{"formula": "WMo8", "sg": "I4/mmm", "case": "(100) plane strained biaxially by +2.4%", "xc": "PBEsol", "lowest optical phonon at the zone centre (negative if imaginary) [cm⁻¹]": 116.4}